LiCuTi₄S₈ (No. 216)
functional: DFT-r2SCAN
mixing energy relative to LiTi₂S₄ and CuTi₂S₄ in the Fd3̄m structure: 4.972 meV atom⁻¹